First-principles data

YFeO3 in P63/mmc | r²SCAN+U and HSE06 | strongest infrared line: 336 cm-1 | strongest infrared line's intensity: 2592 km/mol | total infrared intensity: 4558 km/mol | highest polar longitudinal frequency: 729 cm-1